Relaxed structures from a DFT study of P on Si's site at the Si core of the Lomer edge dislocation in SiC (F-43m)

They can include metastable forms and reference structures, such as a clean host or a free molecule. Learned potentials proposed many of the starting structures, and made any amorphous part.

The defect in the dipole's cell (C280PSi279, net moment 0.9 μB), relaxed in r2SCAN:
560
Lattice="15.3561 -15.482 -1.5404 15.3562 15.482 1.5401 0 0 12.3218" pbc="T T T"
Si 15.315 -13.819 0.001
C 13.917 -12.652 0
C 16.971 -12.725 0
Si 15.75 -9.398 0
Si 18.833 -9.445 0
Si 12.739 -9.321 0.001
Si 9.729 -9.211 0.001
C 20.433 -8.354 0
C 14.277 -8.265 0
C 17.316 -8.308 0
C 8.187 -8.197 0.001
C 11.27 -8.208 0.001
Si 6.648 -5.166 -0.001
Si 9.727 -5.162 -0.001
Si 12.737 -5.071 -0.001
Si 15.736 -4.99 0.001
Si 18.823 -4.95 0.001
Si 21.965 -4.882 0.001
Si 25.118 -4.881 0
C 8.182 -4.17 -0.004
C 11.193 -4.055 -0.002
C 5.187 -4.049 -0.007
C 14.164 -3.907 0.001
C 17.216 -3.861 0.001
C 20.339 -3.792 0.001
C 26.747 -3.79 0
C 23.542 -3.693 0
Si 7.048 -1.024 0.002
Si 9.344 -1.034 0.006
Si 4.176 -0.674 0.004
Si 12.204 -0.674 0.002
Si 1.124 -0.582 0.001
Si 15.253 -0.583 0.001
Si 18.355 -0.518 0.001
Si 28.732 -0.516 0
Si 21.548 -0.368 0.001
Si 25.536 -0.367 0
C 15.068 -14.905 1.541
Si 14.075 -11.564 1.541
Si 17.125 -11.631 1.541
C 18.762 -10.563 1.541
C 15.665 -10.49 1.541
C 12.677 -10.374 1.541
Si 8.187 -7.186 1.54
Si 11.273 -7.186 1.54
Si 14.289 -7.196 1.54
Si 17.329 -7.194 1.541
Si 20.436 -7.202 1.541
Si 23.542 -7.205 1.54
C 6.641 -6.174 1.54
C 9.731 -6.173 1.539
C 12.776 -6.117 1.54
C 15.789 -6.084 1.541
C 18.868 -6.077 1.541
C 21.988 -6.037 1.541
Si 8.19 -3.173 1.541
Si 5.249 -3.014 1.54
Si 11.129 -3.015 1.541
Si 14.046 -2.821 1.541
Si 17.098 -2.758 1.541
Si 20.255 -2.666 1.541
Si 26.829 -2.667 1.54
Si 23.54 -2.537 1.541
C 6.772 -2.048 1.53
C 9.604 -2.048 1.539
C 3.931 -1.758 1.54
C 12.447 -1.758 1.54
C 15.467 -1.671 1.541
C 18.561 -1.613 1.541
C 28.528 -1.611 1.54
C 21.772 -1.481 1.541
C 25.315 -1.48 1.54
Si 6.243 1.442 1.545
Si 10.143 1.439 1.542
Si 3.05 1.6 1.542
Si 13.328 1.599 1.54
Si 16.416 1.661 1.541
Si 19.435 1.756 1.541
Si 27.65 1.758 1.541
Si 22.253 2.082 1.541
Si 24.832 2.083 1.541
C 8.186 2.41 1.541
C 4.784 2.653 1.54
C 11.594 2.657 1.539
C 14.761 2.759 1.54
C 17.813 2.83 1.54
C 20.7 3.046 1.541
C 26.387 3.047 1.54
C 23.543 3.32 1.541
Si 6.623 5.947 1.541
Si 9.751 5.947 1.54
Si 12.9 6.04 1.54
Si 15.98 6.084 1.54
Si 18.991 6.159 1.541
Si 22.001 6.27 1.541
C 8.187 7.111 1.54
C 11.297 7.13 1.54
C 14.415 7.178 1.54
C 17.454 7.218 1.54
C 20.46 7.273 1.541
Si 18.997 10.412 1.538
Si 12.907 10.532 1.54
Si 15.996 10.491 1.54
C 14.516 11.622 1.54
C 17.568 11.576 1.541
Si 15.315 -13.819 3.08
C 13.918 -12.652 3.081
C 16.971 -12.725 3.081
Si 15.75 -9.397 3.081
Si 18.832 -9.444 3.082
Si 12.738 -9.319 3.081
Si 9.729 -9.209 3.081
C 20.433 -8.354 3.081
C 14.276 -8.264 3.081
C 17.316 -8.308 3.082
C 8.186 -8.195 3.081
C 11.268 -8.206 3.081
Si 6.649 -5.162 3.081
Si 9.727 -5.16 3.081
Si 12.738 -5.071 3.081
Si 15.736 -4.99 3.081
Si 18.823 -4.95 3.081
Si 21.965 -4.882 3.081
Si 25.118 -4.881 3.08
C 8.186 -4.173 3.08
C 5.18 -4.055 3.081
C 11.197 -4.057 3.081
C 14.166 -3.907 3.081
C 17.216 -3.861 3.081
C 20.34 -3.792 3.081
C 26.747 -3.79 3.08
C 23.542 -3.693 3.081
Si 7.041 -1.035 3.08
Si 9.341 -1.036 3.08
Si 4.177 -0.674 3.081
Si 12.203 -0.675 3.08
Si 1.124 -0.582 3.081
Si 15.253 -0.583 3.081
Si 18.355 -0.518 3.081
Si 28.731 -0.516 3.08
Si 21.548 -0.368 3.081
Si 25.536 -0.367 3.081
C 5.899 0.377 3.081
C 10.479 0.377 3.08
C 2.8 0.516 3.081
C 13.578 0.516 3.08
C 16.664 0.576 3.08
C 19.759 0.673 3.081
C 27.328 0.674 3.081
C 22.724 1.066 3.081
C 24.363 1.067 3.081
Si 8.188 3.585 3.08
Si 4.911 3.764 3.081
Si 11.467 3.765 3.079
Si 14.606 3.852 3.08
Si 17.655 3.916 3.081
Si 20.607 4.096 3.081
Si 26.479 4.098 3.081
Si 23.542 4.284 3.081
C 6.597 4.783 3.081
C 9.777 4.783 3.08
C 12.969 4.923 3.079
C 16.066 4.994 3.08
C 19.053 5.107 3.081
C 22.012 5.268 3.081
C 25.073 5.268 3.081
Si 11.293 8.28 3.08
Si 14.403 8.289 3.08
Si 17.443 8.287 3.08
Si 20.458 8.293 3.081
C 9.742 9.447 3.08
C 12.863 9.408 3.08
C 15.943 9.4 3.08
C 18.957 9.368 3.079
Si 14.632 12.723 3.08
Si 17.688 12.661 3.081
C 16.267 13.812 3.08
C 15.069 -14.905 4.621
Si 14.076 -11.564 4.621
Si 17.127 -11.631 4.621
C 18.766 -10.567 4.625
C 15.667 -10.491 4.622
C 12.678 -10.375 4.621
Si 8.187 -7.186 4.621
Si 11.273 -7.186 4.621
Si 14.289 -7.195 4.622
Si 17.328 -7.193 4.622
Si 20.436 -7.201 4.621
Si 23.542 -7.204 4.621
C 6.641 -6.174 4.621
C 9.731 -6.173 4.622
C 12.776 -6.117 4.622
C 15.789 -6.084 4.622
C 18.868 -6.076 4.622
C 21.988 -6.036 4.621
Si 8.19 -3.173 4.62
Si 5.249 -3.014 4.621
Si 11.129 -3.015 4.62
Si 14.046 -2.821 4.621
Si 17.098 -2.758 4.622
Si 20.255 -2.666 4.622
Si 26.829 -2.667 4.62
Si 23.54 -2.537 4.621
C 6.772 -2.048 4.631
C 9.604 -2.048 4.622
C 3.931 -1.758 4.621
C 12.447 -1.758 4.621
C 15.467 -1.671 4.621
C 18.561 -1.613 4.621
C 28.528 -1.611 4.621
C 21.772 -1.481 4.621
C 25.315 -1.48 4.621
Si 6.243 1.442 4.617
Si 10.143 1.439 4.618
Si 3.05 1.6 4.62
Si 13.328 1.599 4.619
Si 16.415 1.661 4.621
Si 19.435 1.756 4.621
Si 27.65 1.758 4.621
Si 22.253 2.082 4.621
Si 24.832 2.083 4.621
C 8.185 2.41 4.62
C 4.784 2.653 4.622
C 11.594 2.657 4.619
C 14.761 2.759 4.62
C 17.813 2.83 4.62
C 20.7 3.046 4.621
C 26.387 3.047 4.621
C 23.543 3.32 4.621
Si 6.623 5.948 4.621
Si 9.751 5.947 4.62
Si 12.9 6.04 4.62
Si 15.981 6.085 4.62
Si 18.992 6.161 4.621
Si 22.001 6.272 4.621
C 8.187 7.111 4.621
C 11.297 7.13 4.62
C 14.416 7.178 4.62
C 17.456 7.22 4.621
C 20.461 7.275 4.621
Si 18.996 10.412 4.621
Si 12.907 10.533 4.62
Si 15.996 10.493 4.621
C 14.516 11.622 4.621
C 17.567 11.577 4.621
Si 15.317 -13.82 6.16
C 13.919 -12.652 6.161
C 16.976 -12.726 6.162
Si 15.751 -9.397 6.162
Si 18.833 -9.444 6.162
Si 12.739 -9.321 6.161
Si 9.729 -9.211 6.161
C 20.434 -8.354 6.162
C 14.277 -8.265 6.161
C 17.317 -8.307 6.162
C 8.187 -8.197 6.16
C 11.27 -8.208 6.16
Si 6.648 -5.166 6.162
Si 9.726 -5.162 6.162
Si 12.737 -5.071 6.162
Si 15.735 -4.99 6.162
Si 18.823 -4.95 6.162
Si 21.965 -4.882 6.162
Si 25.118 -4.881 6.161
C 8.181 -4.17 6.165
C 11.193 -4.055 6.163
C 5.187 -4.049 6.168
C 14.164 -3.907 6.161
C 17.216 -3.861 6.162
C 20.339 -3.792 6.162
C 26.747 -3.79 6.161
C 23.542 -3.693 6.161
Si 7.048 -1.024 6.159
Si 9.344 -1.034 6.155
Si 4.176 -0.675 6.157
Si 12.204 -0.675 6.159
Si 1.124 -0.583 6.16
Si 15.252 -0.583 6.161
Si 18.355 -0.518 6.162
Si 28.732 -0.516 6.161
Si 21.548 -0.368 6.162
Si 25.536 -0.367 6.161
C 5.903 0.378 6.163
C 10.477 0.379 6.161
C 2.802 0.515 6.162
C 13.576 0.517 6.16
C 16.663 0.576 6.161
C 19.759 0.673 6.161
C 27.329 0.674 6.161
C 22.724 1.066 6.162
C 24.363 1.068 6.161
Si 8.188 3.587 6.156
Si 4.915 3.76 6.163
Si 11.465 3.765 6.159
Si 14.605 3.852 6.16
Si 17.654 3.916 6.16
Si 20.606 4.096 6.161
Si 26.479 4.098 6.161
Si 23.543 4.284 6.161
C 6.598 4.783 6.162
C 9.776 4.784 6.16
C 12.968 4.922 6.16
C 16.065 4.994 6.16
C 19.052 5.107 6.161
C 22.012 5.267 6.161
C 25.073 5.268 6.161
Si 11.293 8.28 6.16
Si 14.403 8.289 6.16
Si 17.443 8.287 6.162
Si 20.458 8.293 6.161
C 9.742 9.447 6.161
C 12.863 9.408 6.161
C 15.943 9.4 6.161
C 18.957 9.368 6.163
Si 14.632 12.723 6.161
Si 17.688 12.661 6.16
C 16.267 13.812 6.161
C 15.073 -14.904 7.701
Si 14.076 -11.564 7.701
Si 17.128 -11.631 7.702
C 18.766 -10.566 7.702
C 15.668 -10.491 7.702
C 12.678 -10.375 7.701
Si 8.188 -7.189 7.701
Si 11.275 -7.19 7.701
Si 14.29 -7.196 7.702
Si 17.328 -7.193 7.702
Si 20.436 -7.201 7.702
Si 23.542 -7.204 7.701
C 6.64 -6.18 7.7
C 9.733 -6.178 7.7
C 12.777 -6.118 7.702
C 15.789 -6.084 7.702
C 18.868 -6.076 7.702
C 21.988 -6.036 7.702
Si 8.197 -3.19 7.707
Si 5.241 -3.02 7.71
Si 11.127 -3.017 7.702
Si 14.044 -2.823 7.701
Si 17.097 -2.759 7.702
Si 20.255 -2.666 7.702
Si 26.829 -2.667 7.701
Si 23.54 -2.537 7.702
C 9.592 -2.044 7.706
C 3.932 -1.76 7.7
C 12.441 -1.758 7.7
C 15.464 -1.67 7.702
C 18.56 -1.613 7.702
C 28.529 -1.611 7.701
C 21.771 -1.481 7.702
C 25.316 -1.48 7.701
Si 6.268 1.444 7.687
Si 10.132 1.444 7.693
Si 3.054 1.598 7.7
Si 13.323 1.6 7.699
Si 16.414 1.662 7.701
Si 19.434 1.756 7.701
Si 27.651 1.758 7.701
Si 22.253 2.082 7.702
Si 24.833 2.083 7.701
C 8.185 2.409 7.698
C 4.796 2.64 7.711
C 11.588 2.656 7.7
C 14.758 2.759 7.7
C 17.812 2.83 7.701
C 20.699 3.046 7.702
C 26.387 3.047 7.701
C 23.543 3.32 7.701
Si 6.624 5.948 7.701
Si 9.751 5.947 7.7
Si 12.899 6.039 7.7
Si 15.98 6.084 7.7
Si 18.991 6.159 7.701
Si 22.001 6.27 7.701
C 8.187 7.111 7.701
C 11.297 7.129 7.701
C 14.415 7.178 7.701
C 17.454 7.218 7.701
C 20.46 7.273 7.701
Si 18.997 10.412 7.704
Si 12.907 10.532 7.701
Si 15.996 10.491 7.701
C 14.516 11.622 7.701
C 17.568 11.576 7.701
C 6.78 -2.028 7.752
Si 15.317 -13.82 9.242
C 13.919 -12.652 9.242
C 16.976 -12.726 9.241
Si 15.751 -9.398 9.242
Si 18.833 -9.444 9.241
Si 12.739 -9.321 9.242
Si 9.73 -9.211 9.242
C 20.434 -8.354 9.242
C 14.278 -8.265 9.242
C 17.317 -8.307 9.242
C 8.187 -8.197 9.242
C 11.27 -8.208 9.242
Si 6.647 -5.174 9.241
Si 9.732 -5.171 9.242
Si 12.738 -5.073 9.242
Si 15.735 -4.99 9.242
Si 18.823 -4.95 9.242
Si 21.965 -4.882 9.242
Si 25.117 -4.881 9.241
C 8.188 -4.186 9.242
C 5.18 -4.062 9.242
C 11.193 -4.058 9.241
C 14.164 -3.907 9.242
C 17.215 -3.861 9.242
C 20.339 -3.792 9.242
C 26.747 -3.79 9.241
C 23.542 -3.693 9.242
P 7.051 -1.057 9.241
Si 9.356 -1.059 9.242
Si 4.161 -0.696 9.242
Si 12.203 -0.683 9.242
Si 1.124 -0.586 9.242
Si 15.25 -0.584 9.242
Si 18.353 -0.519 9.242
Si 28.732 -0.517 9.241
Si 21.547 -0.368 9.242
Si 25.536 -0.367 9.242
C 5.957 0.329 9.242
C 10.434 0.385 9.241
C 2.813 0.517 9.242
C 13.565 0.519 9.241
C 16.66 0.577 9.241
C 19.757 0.673 9.242
C 27.33 0.674 9.242
C 22.724 1.066 9.242
C 24.363 1.067 9.242
Si 8.187 3.588 9.241
Si 4.916 3.763 9.242
Si 11.464 3.765 9.24
Si 14.604 3.851 9.241
Si 17.653 3.916 9.241
Si 20.606 4.096 9.242
Si 26.479 4.098 9.241
Si 23.543 4.284 9.242
C 6.599 4.783 9.242
C 9.775 4.783 9.241
C 12.967 4.922 9.24
C 16.064 4.993 9.241
C 19.052 5.107 9.241
C 22.012 5.267 9.241
C 25.074 5.268 9.241
Si 11.293 8.28 9.241
Si 14.402 8.289 9.241
Si 17.441 8.284 9.241
Si 20.456 8.29 9.241
C 9.742 9.447 9.241
C 12.862 9.408 9.241
C 15.943 9.4 9.241
C 18.955 9.364 9.241
Si 14.632 12.722 9.241
Si 17.683 12.656 9.24
C 16.269 13.812 9.241
C 6.78 -2.028 10.731
C 15.069 -14.905 10.782
Si 14.076 -11.564 10.782
Si 17.127 -11.632 10.782
C 18.766 -10.567 10.779
C 15.667 -10.491 10.782
C 12.678 -10.375 10.782
Si 8.188 -7.189 10.782
Si 11.275 -7.19 10.783
Si 14.29 -7.196 10.782
Si 17.328 -7.193 10.782
Si 20.436 -7.201 10.782
Si 23.542 -7.204 10.782
C 6.64 -6.18 10.783
C 9.733 -6.178 10.783
C 12.777 -6.118 10.782
C 15.789 -6.084 10.782
C 18.868 -6.076 10.782
C 21.988 -6.036 10.782
Si 8.197 -3.19 10.776
Si 5.242 -3.02 10.773
Si 11.127 -3.017 10.781
Si 14.045 -2.823 10.783
Si 17.097 -2.759 10.783
Si 20.255 -2.666 10.783
Si 26.829 -2.667 10.781
Si 23.54 -2.537 10.782
C 9.592 -2.044 10.777
C 3.932 -1.76 10.784
C 12.442 -1.758 10.783
C 15.464 -1.67 10.782
C 18.56 -1.613 10.782
C 28.529 -1.611 10.782
C 21.771 -1.481 10.782
C 25.316 -1.48 10.782
Si 6.268 1.444 10.796
Si 10.132 1.444 10.789
Si 3.054 1.598 10.784
Si 13.324 1.6 10.783
Si 16.414 1.661 10.782
Si 19.434 1.756 10.782
Si 27.651 1.758 10.782
Si 22.253 2.082 10.782
Si 24.833 2.083 10.782
C 8.186 2.409 10.784
C 4.796 2.64 10.773
C 11.588 2.656 10.78
C 14.758 2.759 10.781
C 17.812 2.83 10.781
C 20.699 3.046 10.782
C 26.387 3.047 10.782
C 23.543 3.32 10.782
Si 6.624 5.948 10.783
Si 9.75 5.947 10.782
Si 12.899 6.039 10.781
Si 15.98 6.084 10.781
Si 18.99 6.159 10.782
Si 22.001 6.27 10.782
C 8.187 7.111 10.782
C 11.297 7.129 10.781
C 14.415 7.178 10.781
C 17.454 7.218 10.782
C 20.46 7.273 10.782
Si 18.991 10.405 10.782
Si 12.906 10.532 10.781
Si 15.995 10.49 10.781
C 14.516 11.622 10.782
C 17.567 11.575 10.782
C 5.903 0.378 12.321
C 10.477 0.379 12.321
C 2.802 0.515 12.322
C 13.577 0.517 12.321
C 16.664 0.577 12.322
C 19.759 0.673 12.322
C 27.329 0.674 12.322
C 22.724 1.066 12.322
C 24.363 1.068 12.322
Si 8.188 3.587 12.326
Si 4.915 3.76 12.321
Si 11.465 3.765 12.322
Si 14.605 3.851 12.321
Si 17.654 3.916 12.322
Si 20.606 4.096 12.322
Si 26.479 4.098 12.322
Si 23.543 4.284 12.322
C 6.598 4.783 12.322
C 9.776 4.783 12.322
C 12.968 4.922 12.321
C 16.065 4.994 12.321
C 19.052 5.107 12.322
C 22.012 5.267 12.322
C 25.073 5.268 12.322
Si 11.293 8.28 12.322
Si 14.402 8.289 12.321
Si 17.441 8.284 12.322
Si 20.456 8.29 12.323
C 9.742 9.447 12.322
C 12.863 9.408 12.321
C 15.943 9.4 12.322
C 18.955 9.364 12.322
Si 14.632 12.722 12.322
Si 17.684 12.656 12.323
C 16.268 13.812 12.322
